Computed values

Calculations on a Si atom (bonded to 1 F at 1.65 Å, 1 N at 1.76 Å and 2 Si at 2.35 to 2.42 Å; bonded to the added F; 1.1 Å into the Si from the interface) at an N vacancy with added 2 F (charge +1; 0.2 Å into the Si from the interface) in a stack of Si3N4 on Si(001) with r2SCAN ΔSCF on HSE06 geometries (remark: atoms' shifts narrowly missed their lab check; one small model of the interface; the frozen core made Si's shifts 12% too large in test molecules) yield a core-level Si 2p binding-energy shift (relative to the mean line inside the Si without the defect) of 2.32 eV.
Calculations on Zr replacing Ga in zincblende gallium(III) arsenide (F-43m, no. 216) (total magnetization (μB): 0 for q = +1, 1 for q = 0) with DFT-r2SCAN (remark: this method missed its lab check) yield a transition level above valence band (+1/0) of 0.88 eV and a transition level below conduction band (+1/0) of 0.08 eV.
With r2SCAN+rVV10, we obtain for the reaction Ge-Se + HF → Ge-F + H-Se of one molecule with one Ge-Se bond in amorphous GeSe network (one 2.4 Å bond taken as typical, in a 98° Ge–Se–Ge linkage with 4 Se on the attacked Ge and 2 Ge on the leaving-group Se, reactant state with the molecule nearby) (remark: a learned potential made the glass) a distance from the attacked Ge to the leaving Se of 2.41 Å, a distance from the attacked Ge to the molecule's F of 4.05 Å, a distance from the molecule's F to the transferred H of 0.96 Å and a distance from the leaving Se to the transferred H of 2.19 Å.
Calculations on the gas-phase dissociation FeCpEt(CO)2 → FeEt(CO)2 + Cp with ωB97M-V//ωB97X-D3(BJ) (remark: not checked against measurements) yield a bond dissociation energy at 0 K of 3.24 eV.
With r2SCAN with semicore states, we obtain for an In atom (bonded to 5 O at 2.03 to 2.21 Å) in amorphous InGaZnO_x (In/Ga/Zn molar ratio 2/1/2) (quenched, defect-free, sample ID 5) (remark: such values missed their lab check, which had only other elements; a learned potential made the glass) a quadrupole coupling C_Q of ¹¹⁵In of 246 MHz.
With rev-vdW-DF2, we obtain for the reaction Si3H8* → SiH3SiH2SiH2* + H* on Ni-terminated δ-Ni2Si(100) (axes b < a < c) precovered with 5.7 Cl per nm² (slab cell with a surface area of 1.05 nm²) a Si-H distance in the transition state (breaking bond) of 2.08 Å, a magnitude of the transition state's imaginary frequency (rigid slab) of 399 cm-1, a net Bader charge on the adsorbate in the transition state of 0.24 e and a zero-point correction to the forward barrier of -0.04 eV.
With r2SCAN ΔSCF on r2SCAN+rVV10 geometries, we obtain for a Hf atom (in a molecule with no bond to the surface; bonded to 4 N) of intact adsorbed Hf(NEt2)4 on hydroxylated α-Al2O3(0001) (15.3 bridging OH/nm²) (coverage = 0.73/nm2) (remark: its lab check passed, but had no case like this; its calibration, in a metal, may not carry over; less sure for a transition metal in a compound) a core-level Hf 4f7/2 binding energy (from the vacuum level of the adsorbate-free surface, calibrated to one measured line) of 19.58 eV.
Calculations on the elementary step CC(O)CC(O)O* + * → OC(O)CCO* + C* on Ir(100) with r2SCAN+rVV10//rev-vdW-DF2 (remark: not checked against measurements) yield a reaction energy (each species adsorbed separately) of -0.35 eV.
With harmonic transition-state theory on optB88-vdW//rev-vdW-DF2, we obtain for WOF4* → WOF3* + F* on tetragonal WSi2(112), Si-terminated, 3.2 N(CH3)2 nm⁻² precoverage (slab cell with a surface area of 1.24 nm²) (remark: the same calculation in rev-vdW-DF2 missed its lab check on clean surfaces' barriers; any barrier to entering the layer is left out; DFT didn't follow the whole path; may be too fast, as any rise to the separated fragments isn't counted) a log10 of the reaction probability per collision from the gas (300 °C, if the layer doesn't block it) of -0.5.
With r2SCAN with a full core hole, we obtain for an O atom (of a hydroxyl; neighbours Zn at 1.90 Å (which has 4 O), Zn at 1.95 Å (4 O), Ga at 2.26 Å (5 O); H at 1.005 Å; 1.01 Å from the defect) at interstitial H (charge +1; as a hydroxyl; nearest metals Ga at 2.3 Å, Zn at 2.4 Å, Zn at 2.4 Å, Ga at 2.7 Å and Ga at 3.0 Å) in amorphous InGaZnO_x (In/Ga/Zn molar ratio 1/4/1) (remark: such values missed their lab check; a learned potential made the glass) a shift of the onset of the O K-edge absorption (relative to the same atom without the defect) of 1.30 eV and a shift of the centroid of the O K-edge absorption (relative to the same atom without the defect) of 0.75 eV.
With optB88-vdW//rev-vdW-DF2, we obtain for CO on CO-precovered Mo(321) (precoverage 9.0 nm⁻²) (slab cell with a surface area of 1.11 nm²) (remark: the same calculation in rev-vdW-DF2 missed its lab check on clean surfaces; the surface itself rearranges; the layer rearranges into a lower form than its reference; the search may have missed a lower arrangement of the layer) an adsorption energy (negative if bound) of -1.26 eV and a change in adsorption energy from the clean surface (positive if weaker) of 0.86 eV.
Calculations on a free-standing 1.56 nm diameter [2-1-10] nanowire of TaN (P-6m2) (52 atoms per repeat, as Ta26N26) with PBEsol on rescaled r2SCAN geometries yield a density of states at the Fermi level of 0.314 states/(eV atom).
Calculations on a C atom (in C5H5; bonded to H and 2 C; C-C 1.41 Å) of reacted NiCp2 (split into C5H5Ni (on N) and C5H5 (on Ti)) on bare TiN(100) (coverage 0.86 per nm²) with PBEsol ΔSCF on r2SCAN+rVV10 geometries (remark: its lab check passed, but had no case like this; other products may be lower) yield a core-level C 1s binding energy (from the Fermi level, calibrated to one measured line) of 284.22 eV.
Calculations on Ca replacing Ga paired with Hf replacing Ga in beta-gallium(III) oxide (C2/m, no. 12) (ground-state configuration in each charge state) with HSEsol (remark: the supercell may bias an open shell's anisotropy; not checked against measurements) yield a slope of the formation energy with tensile biaxial strain in the (001) plane (charge +1, Fermi level at the valence band top) of -308 meV/% and a slope of the formation energy with tensile strain under uniaxial stress along [100] (charge +1, Fermi level at the valence band top) of -53 meV/%.
Calculations on Sb replacing La in A-lanthana (spin-polarized, total moment 1 μB at charge state -1 and 0 μB at charge state -2, not the lowest-energy structure but a metastable one at charge state -2) with HISS (remark: one charge is never the lowest (negative U); this method missed its lab check) yield a transition level above valence band (-1/-2) of 4.33 eV and a transition level below conduction band (-1/-2) of 1.56 eV.
With r2SCAN+rVV10, we obtain for AlN(0001), with three F for every four top Al atoms, after adsorbing 4.0 HF per nm² (1.00 nm² cell) (remark: a rebuilt layer, which a real surface needn't reach; the polar slab has an unscreened field) a mean Bader charge before the modification (surface N bonded to 1 H of the added atoms) of -2.46 e, a mean Bader charge after the modification (surface N bonded to 1 H of the added atoms) of -2.08 e, a mean length of the intact back bonds to Al before the modification (surface N bonded to 1 H of the added atoms) of 1.928 Å and a mean length of the intact back bonds to Al after the modification (surface N bonded to 1 H of the added atoms) of 1.893 Å.
With PBEsol on HSE06 geometries, we obtain for As replacing N paired with F replacing N in hexagonal gallium(III) nitride (charge +1, spin 1/2, about C1 symmetry, nucleus: Ga with 3 N at 1.92 to 1.94 Å, 2.9 Å from the atom with the most spin) (remark: this charge is never the stable one) a quadrupole coupling eQVzz/h of ⁶⁹Ga of 59.8 MHz and a net spin on the atom (in its Voronoi cell) of 0.142 electrons.
Calculations on a free-standing (101) slab of tetragonal (P42/nmc) Hf0.5Zr0.5O2 with 5 cation layers (3.6 × 3.6 × 5.2 Å cell setting, Hf/Zr ordered in alternate layers, substitutional NH on 4 O site(s) per 45 Å² of each surface) with r2SCAN+rVV10 (remark: not checked against measurements) yield a surface stress along the cell's 7.16 Å edge (positive if tensile) of 1.62 N/m, a surface stress perpendicular to the cell's 7.16 Å edge (positive if tensile) of 2.34 N/m and a magnitude of the shear surface stress along the cell's 7.16 Å edge of 0.14 N/m.
With r2SCAN+rVV10 with HSE06 band edges, we obtain for interstitial Ti in GaAlSb2 (P-4m2) (an ordered alloy) (remark: a lower state may be missing; a further charge may be stable) a lowest stable charge of 0.00 e.
With DFT-r2SCAN, we obtain for Mo substituting for Cu at the Σ5 (310)[001] symmetric tilt grain boundary in θ-CuAl2 (GB solute coverage = 1.1 atoms nm⁻²) (remark: not checked against measurements; may include another fault beside the boundary; a lower, rearranged form isn't counted) a segregation energy from the same sort of site in bulk CuAl2 (negative if bound) (most stable site) of -0.14 eV.
Calculations on a surface P atom (bonded to 3 In, and to O of the adsorbate; 0.2 Å below the adsorbate-free surface's top heavy atom; one of 2 alike) beside intact adsorbed RuO4 on clean InP(110) (coverage = 0.68/nm2) with PBEsol ΔSCF on r2SCAN+rVV10 geometries (remark: its lab check passed, but had no case like this; partly dissociated, with a bond stretched by over 18%; at best metastable, as a reacted form is lower) yield a core-level P 2p3/2 binding energy (from the vacuum level of the adsorbate-free surface, calibrated to one measured line) of 134.78 eV and a core-level P 2p3/2 binding-energy shift (relative to the substrate's own line) of 1.27 eV.
With DFT-PBEsol, we obtain for the band of the symmetric Ru-C stretch of CH2 bonded to C and three Ru (mixed with the skeletal bend at Ru bonded to C and 9 Ru; one mode per cell) at the reacting site before the step ZnEt* → Zn* + Et* (earlier: ZnEt2 dissociates at its bond to Et) on clean (0001) surface of ruthenium (1.0 nm² per periodic cell) (remark: not checked against measurements) an infrared intensity (per cell, field normal to the surface) of 0.1 km/mol.
Calculations on a single Ag adatom on clean Si(100)-p(2×2) with buckled dimers with r2SCAN+rVV10 (remark: this method missed its lab check on barriers) yield a hopping diffusion barrier in the easiest direction of 0.508 eV.
With DFT-PBEsol, we obtain for scandium-doped ZrO2 in the polar Pca2_1 phase, Sc on 12.5% of cation sites with compensating V_O on 3.12% of O sites (polar-phase (001) in-plane lattice, ε∥ = 0%, this phase in its lowest-energy epitaxial orientation, single quasirandom Zr28Sc4O62 supercell) (remark: not checked against measurements) an energy relative to the polar Pca21 film of 0.0 meV per formula unit.